{"compound": "ScPd₆Sn(2 0 1) slab", "space_group": "P4/mmm, no. 123", "method": "r2SCAN", "surface energy [J/m²]": 1.44}
{"compound": "Li2AgSbS4", "space_group": "I-42m", "system": "(101) surface", "method": "r2SCAN", "remark": "may be polar", "surface energy [J/m²]": 0.54}
{"compound": "Y₂Ge₅(1 1 1) slab", "space_group": "Pmmn, no. 59", "method": "r2SCAN", "surface energy [J/m²]": 0.93}
{"compound": "InAlAs₂(1 0 1) slab", "space_group": "P4̄m2, no. 115", "method": "r2SCAN", "remark": "may be polar", "surface energy [J/m²]": 0.75}
{"compound": "SrLaZnTaO₆(1 0 0) slab", "space_group": "Pc, no. 7", "method": "r2SCAN", "surface energy [J/m²]": 1.25}
{"compound": "Ba₂Bi(0 0 1) slab", "space_group": "I4/mmm, no. 139", "method": "r2SCAN+rVV10", "surface energy [J/m²]": 0.43}
{"compound": "Ir₃In₆Te(1 1 1) slab", "space_group": "Fmm2, no. 42", "method": "r2SCAN", "surface energy [J/m²]": 1.02}
{"compound": "Ga₁₆Al₁₅Si₂As₃₁(0001) slab", "space_group": "R3m, no. 160", "method": "r2SCAN", "remark": "may be polar", "surface energy [J/m²]": 0.93}